Computed values

MeSO3H adsorbed on amorphous SiO2 with 4.1 F per nm², associative (non-dissociative) adsorption at 0.69 nm⁻² by r2SCAN+rVV10 (remark: not checked against measurements; one small patch, and a learned potential made the glass; the surface is metastable, as it has a lower form) => adsorption energy (negative if bound) -0.69 eV